crystal  space group  case  method  remark  minimum resonant phonon-scattering frequency, sharp or broad, from the phase shifts δ(ω) [THz]
β-SiC  -  gallium-on-carbon substitution, defect charge +2, spin magnetic moment 3 μ$_{B}$  HSE06 (partly with r2SCAN force constants) + T-matrix  not checked against measurements; the defect's scattering is probably a little low; a charged defect's resonance can depend on the cell's size; leaves out scattering by the defect's spin or reorientation; from a small supercell, whose images affect the defect strongly  4.1
C  Fd-3m  interstitial Na, charge +1  PBEsol (partly with r2SCAN force constants) + T-matrix  not checked against measurements; from a small supercell, whose images affect the defect strongly  12
α-Al$_{2}$O$_{3}$  R$\bar{3}$c, #167  hafnium-on-aluminum substitution, charge state -1  HSE06 (partly with r2SCAN force constants) + T-matrix  not checked against measurements; the defect's scattering is probably a little low; a charged defect's resonance can depend on the cell's size  3.5
B1 MgO  -  niobium-on-magnesium substitution, charge q = 0, 2S = 3  HSE06 (partly with r2SCAN force constants) + T-matrix  not checked against measurements; leaves out scattering by the defect's spin or reorientation  6.3